First-principles data

TiMoSi2 (Pmc21) was studied in DFT (r2SCAN), where its volumetric mass density equals 5.80 g/cc, its energy above the convex hull of competing phases equals 139 meV/atom, its cohesive energy equals 5.42 eV atom⁻¹ and its density of states at the Fermi level equals 0.48 per eV per atom.
Within DFT (r2SCAN), CoRhZn2 (No. 139) is found to have a volumetric mass density of 9.39 g/cc, an energy above the convex hull of competing phases of 98 meV/atom, a cohesive energy of 3.50 eV atom⁻¹ and a density of states at the Fermi level of 0.39 per eV per atom.